Simulation summary

Formula & Symmetry & System & Functional & Electron affinity [eV] \\
\hline
Al5As3Sb2 & R3m & (11-20) surface, 8.3 Å film & PBEsol & 4.31 \\
monoclinic Ba2Zr3O8 & C2/m & (110) face, thickness t = 5.7 Å & PBEsol & 1.62 \\
orthorhombic Al2Se3 & Imm2 & (110) face, thickness t = 10.9 Å & BLYP & 3.67 \\
orthorhombic YAlO3 & Pnma & (001) face, thickness t = 5.2 Å & PBEsol & 2.07 \\
BaO6Br2 & C2/c & (010) surface, 8.1 Å film & r²SCAN & 2.68 \\
SrNiO3 & P63mc & (10-10) surface, 9.3 Å film & LDA+U & 2.83 \\
VOF3 & - & sheet & r²SCAN & 6.38 \\
chalcopyrite AgInSe2 & I-42d & (110) surface, 8.6 Å film & HSE06 & 4.27 \\